At the r2SCAN meta-GGA level, CaCu2Ga [P63/mmc] (spin-orbit: if heavy) shows a resistivity at 300 K of a square wire 8 nm wide in r2SCAN, with any correction for spin-orbit coupling of 12.5 μΩ cm.